1. HfTeO4 (Cmmm): GW (G0W0 from PBE) theoretical band gap Eg 1.99 eV
2. cadmium tantalum oxide (CdTa2O6) (P4_2/mnm): HSE06 theoretical lowest direct band-gap energy E_dir 4.212 eV
3. ordered Si3.5Ge1.5C2 (R3m), at 1.5 gigapascals: PBE+D2 density of states within about 0.4 eV of the Fermi energy 0.246 states/eV per atom
4. Sn2PbSi (Pmm2), -0.75% biaxial strain in the (001) plane: LAK atomic volume 34.5 Å3/atom